Simulation summary

| Compound | Space group | Case | Theory | Remark | Result |
|---|---|---|---|---|---|
| MnAsO4·H2O | C2/c | - | r2SCAN+U | - | magnetic moment 0.00 μB/atom |
| Al1 Pa3 | I4/mmm | - | the bands' velocities (r2SCAN, with PBEsol's spin-orbit correction) | - | plasma energy ħω_p (r2SCAN) 4.09 eV |
| O4 Ta1 Tl3 | P6_3 | - | r²SCAN | - | magnetic moment 0.00 μB/atom |
| Bi3 Sb1 Te6 | R-3m | - | r²SCAN | the doped crystal may be unstable | electron-phonon coupling strength calculated with r2SCAN for 0.05 added electrons per atom 0.74; ω_log (r2SCAN, electron doping of 0.05 e/atom) 8.8 meV; Tc (anisotropic, r2SCAN, 0.05 e⁻/atom doping) 4.1 K; r2SCAN superconducting transition temperature at a doping of 0.05 electrons per atom 3.9 K |
| Ag3 Pd4 | Immm | - | r²SCAN | - | B0 146 GPa |
| C4 Nb1 Zr3 | R-3m | - | isotropic Eliashberg theory in r2SCAN | - | superconducting critical temperature Tc from the isotropic Eliashberg equations 5.3 K |
| Fe2P2O7 | P21/c | - | r2SCAN+U | - | ρ 3.89 g/cc; energy relative to the most stable decomposition products -19 meV atom⁻¹ |
| Ge1 Sc2 Te4 | R-3m | - | r2SCAN+rVV10 | - | ρ 5.49 g/cc; energy relative to the most stable decomposition products 76 meV atom⁻¹; cohesion energy 4.19 eV/atom |
| La2 Li3 Ni2 | Cmmm | - | r²SCAN | - | ρ 4.20 g/cc; energy relative to the most stable decomposition products 24 meV atom⁻¹; cohesion energy 3.26 eV/atom; density of states at the Fermi energy 0.58 per eV per atom |
| silicon monosulfide | Cmcm | - | DD-RSH-CAM | - | theoretical band gap 1.11 eV |
| LaCuOSe | P4/nmm | - | Boltzmann equation in r2SCAN | - | ⟨Γ/ω⟩ (phonon BTE, r2SCAN, 300 K) 19.21 % |
| Fe4CoSn | P4/mmm | - | r²SCAN | - | mean atomic volume 13.0 A^3/atom |
| Co3 Sn2 Ti2 | R3m | - | r²SCAN | - | modulus of rigidity (G) 73 GPa; tensile modulus 188 GPa |
| ZnCrO4 | Cmcm | - | HSE06 with spin-orbit coupling | - | theoretical band gap 3.38 eV |
| BaPd3Au2 | P6/mmm | - | r2SCAN, from the Fermi surface | - | directionally averaged Drude plasma energy 3.70 eV |
| cubic Laves phase yttrium dialuminide | - | (111) surface plane | r²SCAN | - | surface energy per unit area 1.39 J m⁻² |
| C1 N1 Ti4 | P2_1/c | - | r2SCAN with the coupling to phonons | - | r2SCAN Sommerfeld coefficient 10.16 mJ/(mol K²) |
| F6 Mg1 Ni1 | R-3 | temperature: 300, grain: 20 | Boltzmann equation in r2SCAN+U+rVV10 | - | directionally averaged κL at 300 K (BTE, r2SCAN+U) 11.40 W/m·K; lowest directional κL at 300 K (r2SCAN+U, phonon BTE) 10.13 W/m·K; κL,max/κL,min at 300 K from the r²SCAN+U phonon BTE 1.37; average frequency-normalised phonon broadening at 300 K from r2SCAN+U Boltzmann transport calculations 1.76 %; relative contribution of phonon coherences to the lattice thermal conductivity at 300 K (BTE, r2SCAN+U) 3.13 %; r²SCAN+rVV10+U κl,avg at T = 300 K and grain size d = 20 nm 4.75 W/m·K |
| O5 Si1 W1 | C2/c | - | HSE06 | - | magnetic moment 0.00 μB/atom |
| tetragonal zircon bismuth vanadate | I4_1/amd | - | r²SCAN | - | lattice thermal conductivity along the most conductive direction at 300 K (BTE, r2SCAN) 2.53 W/m·K |
| F6 Sn1 Zr1 | Cmme | - | r2SCAN+rVV10 | - | magnetic moment 0.00 μB/atom |
| Cd1 Mg2 Te3 | Imm2 | temperature: 300 | r2SCAN+rVV10 | - | lattice thermal conductivity along the most conductive direction at 300 K (BTE, r2SCAN) 6.18 W/m·K; directionally averaged lattice thermal conductivity κl at 300 K for a monoisotopic composition (Peierls–Boltzmann equation, r2SCAN) 5.51 W/m·K; 4-phonon to total scattering rate ratio for heat-carrying modes (phonon BTE, r2SCAN, 300 K) 19.5 %; Λ at κ_cum/κL = 0.5 (r2SCAN phonon BTE, 300 K) 145.6 nm; lattice thermal conductivity along the a axis at 300 K from the Boltzmann transport equation with r2SCAN 6.18 W/m·K; κph(300 K) parallel to b from the Peierls–Boltzmann equation at the r²SCAN level 4.89 W/m·K |
| Ga1 Na1 S2 | I-42d | - | r2SCAN+rVV10 | - | mean atomic volume 22.3 A^3/atom |
| zirconium carbosulfide MAX phase | - | wavelength: 633, thickness: 10 | PBEsol, from the optical spectrum | - | ωp,intra 3.34 eV |